{"compound": "fully strained GaP on Si(001)", "system": "mean line of the regular P atoms inside the GaP in a stack", "method": "PBEsol on HSE06 geometries", "remark": "one small model of the interface", "spread (standard deviation) of initial-state 2p core-level shifts among phosphorus atoms [eV]": 0.01}
{"compound": "amorphous Si3N4 with 4.3 NH2 and 4.3 NH per nm²", "system": "inhibitor layer of pinacolborane (bound by HBpin + H* → BC6H12O2* + H2), 1.16 nm² cell", "method": "r2SCAN+rVV10", "remark": "this method missed its lab check on layers' densities and losses; one patch of a glass that a learned potential made; the slab has a lower form", "differential adsorption reaction energy per molecule, 0 → 0.9 molecules/nm² (negative = exothermic) [eV]": -1.25, "differential adsorption reaction energy per molecule, 0.9 → 1.7 molecules/nm² (negative = exothermic) [eV]": -1.24, "differential adsorption reaction energy per molecule, 1.7 → 2.6 molecules/nm² (negative = exothermic) [eV]": -0.72}
{"compound": "InGaZnO₄ quenched into the amorphous state at 270 K ps⁻¹", "system": "O atom (bonded to 2 In, 1 Ga and 1 Zn; to 1 In, 1 Ga and 1 Zn without the defect; 2.81 Å from the defect) at interstitial H (charge -1; as H on metal; nearest metals In at 1.8 Å, In at 2.8 Å, Zn at 3.1 Å, Ga at 3.1 Å and Zn at 3.3 Å)", "method": "r2SCAN meta-GGA", "remark": "not checked against measurements; a learned potential made the glass; usually not the lowest form at this charge; without the cell's charged background, about 0.2 eV higher per unit of positive charge; with the core hole its sign may differ", "O 1s XPS binding energy shift (initial-state approximation) referenced to the mean of all O sites in the defect-free film [eV]": -0.26, "O 1s BE shift (initial state only, same atom, defective minus pristine) [eV]": 0.00}
{"compound": "bare W(110) surface", "system": "Mo(CO)6 adsorbed on a full inhibitor layer of isopropanol (bound by iPrOH → C3H7O* + ½ H2; 4.0 per nm²), less one molecule per cell,, in-plane cell area 1.48 nm², pressure of the gas 10 Pa", "method": "transition-state theory on optB88-vdW//r2SCAN+rVV10", "remark": "not checked against measurements; it binds more strongly between the inhibitors; with estimated vibrations", "log10(θ) at adsorption-desorption equilibrium for the intact molecule, 250 °C, reactions ignored": -10.2}
{"compound": "neon–thallium neutral-atom pair in isolation", "system": "ΔE = E_pair − ΣE_atom, lowest electronic state identified", "method": "scalar-relativistic r2SCAN", "remark": "not checked against measurements", "V(r = 0.25 Å) [eV]": 7794.2, "V(r = 0.3 Å) [eV]": 5010.6, "V(r = 0.35 Å) [eV]": 3382.4, "V(r = 0.4 Å) [eV]": 2373.9, "V(r = 0.45 Å) [eV]": 1708.8, "V(r = 0.5 Å) [eV]": 1250.2}
{"compound": "chlorine incorporated in place of oxygen in an amorphous oxide of In, Ga and Zn in the atomic ratio 5:1:6", "system": "replacing O that was bonded to Zn at 1.91, 1.93, 1.94 and 1.98 Å, Fermi energy at the conduction band edge, with respect to ½Cl₂ and ½O₂", "method": "HSE06 hybrid DFT", "remark": "a learned potential made the glass; not checked against measurements; one site in one model; in a larger cell the conduction band may take its electrons", "E_f (q = -1) [eV]": 2.92}
{"compound": "reactant complex of the gas-phase abstraction Pt(MeCp)(CH3)3 + Cl → Pt(cyclo[C(CH2)CHCHCHCH])(CH3)3 + HCl", "system": "multiplicity: doublet", "method": "ωB97X-D3(BJ)", "length of the C–H bond that is cleaved in the reaction [Å]": 1.11, "Mayer bond order for the carbon–hydrogen bond that undergoes cleavage in the reaction": 0.93, "Cl–H distance (bond formed in the reaction) [Å]": 2.98, "Mayer bond order of the Cl–H bond formed in the reaction": 0.00}
{"compound": "a-InGaZnO (In:Ga:Zn = 1:3:2)", "system": "Ga atom (bonded to 4 O at 1.83 to 1.87 Å) (the lower in coupling of 2 such), pristine, quenched model 5", "method": "HSE06 on r2SCAN geometries", "remark": "such values missed their lab check; a learned potential made the glass", "gallium-71 quadrupolar coupling C_Q [MHz]": 10.6}
{"compound": "a-InGaZnO (In:Ga:Zn = 3:1:1)", "system": "O atom (bonded to 4 In at 2.12 to 2.38 Å), pristine, quenched model 3", "method": "r2SCAN meta-GGA", "remark": "such values missed their lab check; a learned potential made the glass", "¹⁷O QCC (C_Q) [MHz]": 3.00, "quadrupole asymmetry parameter η": 0.70}
{"compound": "the reaction IrH(CO)* → IrH* + CO* on Ir(111)", "method": "rev-vdW-DF2", "remark": "this method missed its lab check", "activation energy from the adsorbed reactant [eV]": 0.41}
{"compound": "bare Cu(111) surface", "system": "reaction [C2H5O]* + Hf(NEtMe)4 → NEtMe* + [C2H5O]Hf(NEtMe)3 (Hf(NEtMe)4 = tetrakis(ethylmethylamido)hafnium) at a full inhibitor layer of ethanol (bound by EtOH → C2H5O* + ½ H2; 4.7 per nm²), less one molecule per cell,, lateral cell area: 1.48 nm²", "method": "r2SCAN+rVV10", "Hf–O distance between the reacting atoms in the transition state [Å]": 1.99, "Hf–N distance between the reacting atoms in the transition state [Å]": 3.21, "N–Cu distance between the reacting atoms in the transition state [Å]": 2.03}
{"compound": "O⁻ + H₂S⁺ ion-pair channel of gas-phase S(O)H₂ under electron impact", "method": "PBE0-D3(BJ)//ωB97X-D3(BJ)", "remark": "not checked against measurements", "minimum energy thermochemically required for the reaction at 0 K [eV]": 11.73}
{"compound": "the reaction CO2* → CO* + O* on Si-terminated tetragonal MoSi2(112)", "method": "optB88-vdW//rev-vdW-DF2", "remark": "the same calculation in rev-vdW-DF2 missed its lab check", "activation energy from the adsorbed reactant [eV]": 0.59, "apparent activation barrier, referenced to the gas-phase reactant [eV]": -0.24}
{"compound": "cobalt disilicide (CoSi₂)", "system": "(132) facet, fluorite-type, no reconstruction, stoichiometric stepped surface with (111) terraces ending in a full Si-Co-Si layer, edge termination ranked second in stability by PBEsol at the midpoint of the chemical potential range, minimum coordination number 5 (on Si)", "method": "RPBE on rescaled PBEsol geometries", "remark": "not checked against measurements", "surface energy [J m-2]": 1.69}
{"compound": "B adlayer on the Pt(111) surface", "system": "simulation cell of 1.29 nm² in the surface plane", "method": "RPBE//rev-vdW-DF2", "ΔEf per adsorbate at 0.8 nm^-2 vs. BH₃(g) and H₂(g), mean [eV]": -1.77, "ΔEf per adsorbate at 2.3 nm^-2 vs. BH₃(g) and H₂(g), mean [eV]": -1.77}
{"compound": "amorphous indium-gallium oxide (2:1 In:Ga)", "system": "Ga atom (neighbours O at 1.86, 1.86, 1.86 and 2.15 Å; nearest metal Ga at 2.88 Å; 1.82 Å from the defect) at an O vacancy (charge +1; the missing O was bonded to 2 In and 2 Ga; nearest metals Ga at 1.8 Å, Ga at 1.9 Å, In at 2.6 Å, In at 2.9 Å and Ga at 3.4 Å)", "method": "r2SCAN meta-GGA", "remark": "not checked against measurements; a learned potential made the glass; this method's Ga and In couplings were 30 to 70% too small in two measured radicals; the isotropic part lacks core polarization; this form is never the stable one in HSE06", "a_iso for ⁶⁹Ga [MHz]": 316, "principal hyperfine parameter Aii(⁶⁹Ga), smallest by absolute value [MHz]": 287, "gallium-69 principal hyperfine parameter A of intermediate magnitude [MHz]": 290, "⁶⁹Ga hyperfine coupling Azz (largest-magnitude principal value) [MHz]": 370}
{"compound": "monoclinic zirconium oxide", "system": "O-site vacancy adjacent to an O-site vacancy, charge +1, spin 1/2, on the O site with 4 Zr at a mean 2.21 Å and the O site with 3 Zr at a mean 2.09 Å, about C1 symmetry, nucleus: Zr with 6 O at 2.03 to 2.26 Å, with the most spin", "method": "PBEsol on HSE06 geometries", "site spin magnetisation (Voronoi-cell integration) [electrons]": 0.248}
{"compound": "HCOOH* dissociation to COOH* + H* on Cl/Mo(110) with 5.3 Cl atoms/nm²", "system": "simulation cell of 1.12 nm² in the surface plane", "method": "harmonic transition-state theory on RPBE//rev-vdW-DF2", "remark": "the barrier may be too high, as the path starts above the reactants' lowest state; the layer rearranges into a higher form than its reference, and a lower one may exist", "300 °C reverse rate constant per site at unit coverages, log10(k/s⁻¹)": 6.4}
{"compound": "hcp titanium", "system": "Ti vacancy", "method": "GGA-PBEsol", "remark": "this method missed its lab check", "relaxation volume ΔV_rel [Å3]": -6.9, "biaxial strain coefficient of the formation energy, (001) plane, tensile strain positive [meV/%]": 36, "strain coefficient of the formation energy for uniaxial stress along [100], tension positive [meV/%]": 10}
{"compound": "Mo_S point defect in 1L Janus MoSSe (2H), free-standing", "method": "rev-vdW-DF2", "remark": "not checked against measurements", "energy of formation of the charge-neutral defect, using elemental bcc Mo and α-phase S as references [eV]": 5.52}
{"compound": "a-InGaZnO (In:Ga:Zn = 2:1:2)", "system": "O atom (bonded to 1 In and 2 Ga; 3.84 Å from the defect) at interstitial H (charge -1; as a hydroxyl; nearest metals Ga at 2.5 Å, Ga at 2.6 Å, Zn at 2.7 Å, Zn at 2.7 Å and Zn at 3.0 Å)", "method": "r2SCAN meta-GGA", "remark": "not checked against measurements; a learned potential made the glass; it may ionize in a larger cell; metals trap two of the electrons, and in HSE06 such forms are almost never as stable as charge +1; includes a lasting rearrangement of the glass; without the cell's charged background, about 0.2 eV higher per unit of positive charge; with the core hole its sign may differ", "O 1s XPS binding energy shift (initial-state approximation) referenced to the mean of all O sites in the defect-free film [eV]": 0.20, "O 1s BE shift (initial state only, same atom, defective minus pristine) [eV]": 0.18}
{"compound": "SnF4(001)", "system": "reaction Sn* + 4 F* + SiCl4(g) → Sn vacancy + SnF3Cl(g) + SiFCl3(g) at a top Sn atom (originally bonded to 6 F), 1.65 nm² cell", "method": "RPBE//r2SCAN+rVV10", "remark": "r2SCAN+rVV10 missed its lab check on which materials etch", "ΔE_rxn per atom removed (overall reaction) [eV]": 0.62}
{"compound": "pentatungsten trisilicide (W₅Si₃)", "space_group": "I4/mcm, #140", "system": "W-site vacancy, Wyckoff position of multiplicity 16, site symmetry m..", "method": "r2SCAN + dilute-defect thermodynamics with r2SCAN vibrations", "remark": "this method missed its lab check on diffusion in compounds", "log₁₀ of the thermal-equilibrium defect concentration per lattice site at 400 °C at exact stoichiometry": -10.0, "base-10 logarithm of the equilibrium number of defects per lattice site at 400 °C in off-stoichiometric material with 0.2 at.% excess silicon": -7.7, "base-10 logarithm of the equilibrium number of defects per lattice site at 400 °C in off-stoichiometric material with 0.2 at.% excess tungsten": -10.9}
{"compound": "a-SiO₂ with an OH site density of 4.1 sites/nm²", "system": "reaction [CHO2]* + HfCl4 → Cl* + [CHO2]HfCl3 at a full inhibitor layer of HCOOH (bound by HCOOH + OH* → CHO2* + H2O; 4.1 per nm²), less one molecule per cell,, in-plane cell area 1.45 nm², pressure of the gas 10 Pa", "method": "transition-state theory on optB88-vdW//r2SCAN+rVV10", "remark": "not checked against measurements; an unconfirmed saddle; one patch of a glass that a learned potential made; the slab has a lower form; with estimated vibrations", "common logarithm of the forward reaction rate coefficient (per second, from the adsorbed state) at 250 °C": 6.4}